At the r²SCAN level, CaAuInGa (Cmc2<sub>1</sub>) shows a shear modulus of 38.4 GPa, a Young's modulus of 97.0 GPa, a Poisson ratio of 0.26, a density of 8.10 g/cm³, a hydrostatic bulk modulus of 67.0 GPa and a universal anisotropy index of 0.43.
At the r²SCAN level, Zr3CBi (Cmcm) shows an elastic constant (C44) of 72.5 GPa, an elastic constant (C55) of 90.3 GPa and an elastic constant (C66) of 95.2 GPa.
According to r²SCAN, ScNiSi<sub>2</sub> (Cmcm) (remark: metallic, and in good metals electrons carry most of the heat) has a bulk over shear modulus of 2.17, a longitudinal sound speed of 7.12 km/s, a transverse sound speed of 3.81 km/s, a mean sound speed of 4.25 km/s, a Debye temperature of 517 K and a minimum lattice thermal conductivity of 1.4 W/(m K).
According to HSE, Sc<sub>6</sub>AsO<sub>12</sub> (R-3) has a calculated band gap of 0.0 eV.
According to r²SCAN, V4AsPN2 (P-6m2) has a volume of 12 Å³ per atom.
According to r²SCAN, Y2Rh (Pnma) has a states at the Fermi level of 0.93 per eV per atom.
At the r²SCAN level, Sc<sub>2</sub>ZrFe (Cmcm) shows a resistivity times mean free path along worst axis of 52.3 ×10⁻¹⁶ Ω m².
According to r²SCAN, Cm2Tc2O7 (Fd-3m) has a volume of 13 Å³ per atom.
According to r²SCAN, MnZnAl2 (I4/mmm) has a calculated band gap of 0.0 eV.
At the r²SCAN level, CaFe<sub>2</sub>Al<sub>10</sub> (Cmcm) shows a magnetisation of 0.10 T and a spin polarisation at Fermi level of -7 %.
At the r²SCAN level, Zr<sub>2</sub>ZnGe<sub>2</sub> (C2/m) shows an interband ε2 (3 eV) of 16 and an interband ε2 (5 eV) of 13.
At the r2SCAN+rVV10 level, YSn<sub>3</sub>Se<sub>6</sub> (P2<sub>1</sub>/m) shows a formation energy of -0.8 eV per atom.